First-principles data

Pb2GeSe4 (space group P21/m)
functional: HSE06
Pb-site bond length averaged over the 11 nearest neighbours: 3.469 Å